Simulation summary

1. α-cristobalite SiO2(101) surface with 4.9 single silanol groups per nm², band of the O-H stretch of weakly hydrogen-bonded OH bonded to Si (the lower in wavenumber of 2 such; one mode per cell) at the reacting site before the step Mg-O-H* + Hf(NMe2)4 → Mg-O-Hf(NMe2)3* + HNMe2 (earlier: MgCp2 binds at O-H and loses Cp as CpH, then H2O replaces the grafted group's Cp with OH, releasing CpH), 1.6 nm² supercell: rev-vdW-DF2 (remark: such values missed their lab check in r2SCAN+rVV10; other bonds also changed, which the equation doesn't show) harmonic frequency 3490 cm-1